DFT results

With r²SCAN, we obtain for monoclinic Cr8C5P3 (space group C2, no. 5) an average bond length from P to its 9 closest atoms of 2.265 Å and an average bond length from C to its 9 closest atoms of 2.232 Å.